DFT results

B20 CoSi (P213), Rh substituting for Si, 1 in 16 / AM05 (remark: doubtful: it includes the strain energy of another functional's geometry) / substitution energy 2.81 eV
(110) Mg2ZnN2 surface (I4/mmm), film 13.3 angstroms in thickness / r²SCAN / surface energy 0.72 J/m2
chromyl fluoride (P21/c), Nb at the Cr position, on 1 of 8 sublattice sites / optB88-vdW / net spin moment of the cell 1 μB / largest spin moment on one atom 0.551 μB
La4Ag3AuSi4 (Imm2) / r²SCAN / elastic Debye temperature 294.9 K
(001) Hf2TiN2 surface (C2/m), film 22.5 angstroms in thickness / r²SCAN / work function 3.16 eV
Ir2CuO6 (P42/mnm) / PBEsol / formation energy -0.79 eV/atom
HfAuN (Pmmn) / MVS / density of states within about 0.2 eV of the Fermi level 0.150 states/eV per atom
mercury selenide (P42/mnm), Ag at the Hg position, on 1 of 16 sublattice sites / LDA (remark: doubtful: it includes the strain energy of another functional's geometry) / substitution energy 0.85 eV
EuRh3B (R-3m) / PBEsol / density of states within about 0.4 eV of the Fermi level 2.042 states/eV per atom / spin polarisation near the Fermi level 70.56 % / largest spin moment on one atom 6.413 μB
Ga3AlP2Sb2 (P3m1), neutral P-on-Al antisite defect, 32-atom host supercell / r²SCAN / mean outward shift of the defect site's first shell of neighbours 0.016 Å / largest shift of a host atom 0.115 Å
HfTiNi8 (P4/m) / HSE06 / calculated band gap 0.00 eV
(110) PdNi2Zn3 surface (P4/mmm), film 7.8 angstroms in thickness / HSE06 (remark: doubtful) / work function 4.29 eV
La8As3PSe4 (R-3m), Y at the La position (next to 2 As, 1 P and 3 Se), on 1 of 16 sublattice sites / PBEsol / density of states within about 0.4 eV of the Fermi level 0.423 states/eV per atom
(110) Ti2TaSb surface (P4/mmm), film 4.9 angstroms in thickness / SOGGA / density of states within about 0.2 eV of the Fermi level 1.524 states/eV per atom
Y4BSe3 (Cmmm) / PBEsol / formation energy -1.53 eV/atom
Nb6IrSn (Pm-3), As at the Sn position, on 1 of 4 sublattice sites / LAK (remark: doubtful: it includes the strain energy of another functional's geometry) / substitution energy -0.61 eV